Simulation summary

formula  space group  case  theory  remark  electronic DOS in a window of about ±0.2 eV centered on the Fermi energy [states/eV per atom]
tetragonal Ti₈In  No. 139  (100) slab, 4.4 Å film  hybrid DFT (HSE06)  -  0.755
Ti₃Mo₂  -  (0001) film, about 9 Å thick ({111} on the underlying cubic axes), with Mn for the outermost Ti  MS0  -  0.762
Mg3Pd2In  P4/mmm  (110) surface, 6.6 Å film  HISS  -  0.248
SrMg₂Ag₄  -  (100) film, about 11 Å thick (on the ordered crystal's own axes), with Au for the outermost Ag  DFT (PBEsol)  doubtful  0.451
Pd3CuZn  Cmcm  (010) surface, 8.3 Å film  hybrid DFT (HSE06)  -  0.333
hexagonal ScPdP  No. 189  (10-10) slab, 22.6 Å film  DFT (PBEsol)  -  0.364
tetragonal BaMg₂AgSi  No. 107  (100) slab, 9.1 Å film  rev-vdW-DF2  -  0.489
tetragonal NbPd₄  No. 87  (100) slab, 15.6 Å film  DFT (r2SCAN)  -  0.626